Simulation summary

| crystal | system | functional | remark | isotropic 29Si hyperfine splitting constant of the atom bearing the most spin density, in the +1 charge state [MHz] |
|---|---|---|---|---|
| C vacancy near the interface of nitrided SiO2 on the polar faces of 4H-SiC | 0.8 Å into the 4H-SiC from interface 2, the C face, (000-1), of 4H-SiC against nitrided SiO2, at a site bonded to 1 O + 3 Si | HSE06 hybrid DFT | one site in one model; this method missed its lab check | -171.5 |